Simulation summary

GeSiCSn (space group Cm), at 5 GPa by r²SCAN → longest Ge–X distance (X = first-shell neighbor) 3.079 angstrom, volume change -6.846 %
SnSi3CGe3 (space group Amm2), uniaxial strain ε = +1% along [010] by PBEsol → longest Ge–X distance (X = first-shell neighbor) 2.658 angstrom
Ge3Si (space group Cm), +1.5% biaxial strain in the (001) plane by PBEsol → longest Ge–X distance (X = first-shell neighbor) 2.496 angstrom, strain perpendicular to the (001) plane -0.916 %
CoPt3GeSi3 (space group Pm), uniaxial strain ε = +1.5% along [100] by PBE → longest Ge–X distance (X = first-shell neighbor) 2.667 angstrom, mean transverse normal strain -0.527 %
PdNi3GeSi3 (space group Pm), +1% biaxial strain in the (100) plane by r²SCAN → longest Ge–X distance (X = first-shell neighbor) 2.715 angstrom, strain perpendicular to the (100) plane -0.806 %
ZrGeTe4 (space group Cmc21), -3.6% uniaxial strain along [001] by r²SCAN+D3(BJ) → longest Ge–X distance (X = first-shell neighbor) 2.827 angstrom, mean transverse normal strain 1.144 %
Sn2Ge5Si (space group Pm), +1.5% uniaxial strain along [100] by PBEsol → longest Ge–X distance (X = first-shell neighbor) 2.634 angstrom, mean transverse normal strain -0.336 %
Zn3Al2Ge3N8 (space group Pm), uniaxial strain ε = -2.4% along [100] by PBEsol → longest Ge–X distance (X = first-shell neighbor) 1.963 angstrom, mean transverse normal strain 0.868 %
Ir2Ni2SiGe3 (space group Pm), biaxially strained by +2% in the (001) plane by PBEsol → longest Ge–X distance (X = first-shell neighbor) 2.897 angstrom, strain perpendicular to the (001) plane -2.094 %
Ge3SiO8 (space group C2/m), uniaxial strain ε = -1.6% along [001] by r²SCAN → longest Ge–X distance (X = first-shell neighbor) 1.905 angstrom, mean transverse normal strain 0.501 %
Ge3Si5 (space group Amm2), biaxially strained by +1% in the (100) plane by PBEsol → longest Ge–X distance (X = first-shell neighbor) 2.451 angstrom, strain perpendicular to the (100) plane -0.473 %
Pd2GeSi (space group P21), biaxially strained by -1.6% in the (001) plane by PBEsol → longest Ge–X distance (X = first-shell neighbor) 3.353 angstrom, strain perpendicular to the (001) plane 3.497 %
PtNi7Ge7Si (space group Cm), -0.8% biaxial strain in the (001) plane by PBEsol → longest Ge–X distance (X = first-shell neighbor) 2.815 angstrom, strain perpendicular to the (001) plane 0.852 %
Ge3Si3N8 (space group C2), biaxially strained by +1.2% in the (010) plane by PBE → longest Ge–X distance (X = first-shell neighbor) 1.892 angstrom, strain perpendicular to the (010) plane -1.233 %
orthorhombic GeS, biaxially strained by +2.4% in the (100) plane by rev-vdW-DF2 → longest Ge–X distance (X = first-shell neighbor) 2.488 angstrom, strain perpendicular to the (100) plane -1.110 %
PtPdNi2Ge4 (space group Pm), biaxially strained by +1.2% in the (001) plane by PBEsol → longest Ge–X distance (X = first-shell neighbor) 2.947 angstrom, strain perpendicular to the (001) plane -1.259 %
MoGeSi (space group Pnma), biaxially strained by +1.2% in the (001) plane by PBEsol → longest Ge–X distance (X = first-shell neighbor) 2.996 angstrom, strain perpendicular to the (001) plane -0.557 %
PtGe2 (space group Pnnm), biaxially strained by +2% in the (001) plane by r²SCAN → longest Ge–X distance (X = first-shell neighbor) 2.574 angstrom, strain perpendicular to the (001) plane -2.494 %
Ge2STe (space group Cm), biaxially strained by -2.25% in the (100) plane by LDA → longest Ge–X distance (X = first-shell neighbor) 3.067 angstrom, strain perpendicular to the (100) plane 2.483 %
LuGe2 (space group Cmmm), biaxially strained by -1% in the (100) plane by r²SCAN → longest Ge–X distance (X = first-shell neighbor) 2.939 angstrom, strain perpendicular to the (100) plane 0.584 %
alpha-GeSe (space group Pnma), -2% biaxial strain in the (100) plane by rev-vdW-DF2 → longest Ge–X distance (X = first-shell neighbor) 2.594 angstrom, strain perpendicular to the (100) plane 0.590 %
Ge2Sb2Se5 (space group Cm), biaxially strained by +0.8% in the (010) plane by r²SCAN → longest Ge–X distance (X = first-shell neighbor) 3.335 angstrom, strain perpendicular to the (010) plane -0.065 %
Pd2Ni2SiGe3 (space group Pm), biaxially strained by +1.2% in the (001) plane by PBE → longest Ge–X distance (X = first-shell neighbor) 2.826 angstrom, strain perpendicular to the (001) plane -1.329 %
Pt4SiGe3 (space group Pm), -1% biaxial strain in the (100) plane by PBEsol → longest Ge–X distance (X = first-shell neighbor) 2.986 angstrom, strain perpendicular to the (100) plane 1.175 %
WGeSi (space group Pm), biaxially strained by -1% in the (001) plane by PBE → longest Ge–X distance (X = first-shell neighbor) 2.752 angstrom, strain perpendicular to the (001) plane 0.388 %
GeSi2C2Sn (space group Imm2), +1% uniaxial strain along [010] by PBEsol → longest Ge–X distance (X = first-shell neighbor) 2.470 angstrom, mean transverse normal strain -0.195 %
PdNi3Ge4 (space group Pm), uniaxial strain ε = -3% along [100] by PBEsol → longest Ge–X distance (X = first-shell neighbor) 2.807 angstrom, mean transverse normal strain 1.194 %
Si8C7Ge (space group Pm), uniaxial strain ε = +1.2% along [001] by r²SCAN → longest Ge–X distance (X = first-shell neighbor) 2.242 angstrom, mean transverse normal strain -0.195 %
Pt2Ni6GeSi7 (space group Pm), biaxially strained by -3% in the (001) plane by PBE → longest Ge–X distance (X = first-shell neighbor) 2.769 angstrom, strain perpendicular to the (001) plane 3.357 %
TiGe2O6 (space group C2), uniaxial strain ε = +3% along [001] by PBEsol → longest Ge–X distance (X = first-shell neighbor) 1.762 angstrom, mean transverse normal strain -0.430 %
PdNiGe2 (space group Pmn21), -2.4% uniaxial strain along [010] by PBEsol → longest Ge–X distance (X = first-shell neighbor) 2.877 angstrom, mean transverse normal strain 0.954 %
TiMoGeSi3 (space group C2), biaxially strained by -0.75% in the (001) plane by PBEsol → longest Ge–X distance (X = first-shell neighbor) 2.764 angstrom, strain perpendicular to the (001) plane 0.419 %